Experimentally, ZrN (cubic, Fm-3m) has a density of 7.32 g/cm³ (293 K) and a cohesive energy of 7.51 eV per atom (atomization energy from thermochemical data at 298 K). When zirconium mononitride (P63/mmc) (no spin) is calculated with r2SCAN, the crystal density is 7.15 g/cm3, the cohesive energy (E_coh) is 7.08 eV atom⁻¹ and the electronic density of states at the Fermi level N(EF) is 0.34 per eV per atom.
We ran r2SCAN+rVV10 on LiCrVTe3 (R3c) and found that its crystal density is 6.04 g/cm3, its cohesive energy (E_coh) is 3.65 eV atom⁻¹ and its electronic density of states at the Fermi level N(EF) is 0.147 per eV per atom.
We ran r2SCAN on KLi2P (Fm-3m) and found that its crystal density is 1.90 g/cm3, its ΔE vs. competing phases is 152 meV atom⁻¹ and its cohesive energy (E_coh) is 2.36 eV atom⁻¹.
When Mn4Rh (I4/m) is calculated with r2SCAN, the crystal density is 7.60 g/cm3, the ΔE vs. competing phases is 24 meV atom⁻¹, the cohesive energy (E_coh) is 3.91 eV atom⁻¹ and the electronic density of states at the Fermi level N(EF) is 0.64 per eV per atom.